Simulation summary

1. Ti2Zr2MoC5 (R3m, No. 160), neutral missing carbon atom (site 3 of 5), 40-atom cell, from the pure elements: hybrid DFT (HSE06) (remark: doubtful: it includes the strain energy of another functional's geometry) formation energy 1.01 eV
2. Cd5ZnTe6 (Pm, No. 6), antimony atom occupying a tellurium lattice site (site 5 of 6), 1 in 12: DFT (r2SCAN) lattice constant a 7.913 Å, lattice constant b 4.571 Å, lattice constant c 11.27 Å, mean distance from the doped site to its 4 nearest neighbours 2.710 Å, change in volume per atom -0.334 %
3. Ca5Ag2Cd (Fmmm, No. 69), indium atom occupying a silver lattice site, 1 in 8: optB88-vdW (remark: doubtful: it includes the strain energy of another functional's geometry) substitution energy -0.05 eV
4. CaZnSe2 (Cmmm, No. 65): DFT (r2SCAN) formation energy -1.34 eV/atom
5. LaAuAs (P63/mmc), Si substituting for As, 1 in 8: DFT (r2SCAN) substitution energy 0.15 eV
6. Ti2CSi (P63/mmc), Ga substituting for Si, 25% Ga: DFT-LDA density of states within about 0.4 eV of the Fermi level 0.388 states/eV per atom
7. Sr3CoZnO6 (R-3c, No. 167): DFT (r2SCAN) (remark: doubtful: the run may have ended in a false, metastable or unconverged electronic or spin state) density of states within about 0.4 eV of the Fermi level 0.263 states/eV per atom, spin polarisation near the Fermi level -96.47 %
8. SnPt3S4Se4 (Cm, No. 8), freestanding sheet, 1 layer: optB88-vdW (remark: doubtful) ionization energy 6.01 eV